{"compound": "Sc3RhAl3Si2", "space_group": "P-62m", "system": "Sn substituting for Al, 1 in 9", "method": "DFT (r2SCAN)", "density of states within about 0.4 eV of the Fermi energy [states/eV per atom]": 0.359}
{"compound": "CuTa4Te4Se4", "space_group": "I-4m2", "method": "DFT (PBEsol)", "a-axis length [angstrom]": 7.573, "c-axis length [angstrom]": 10.75}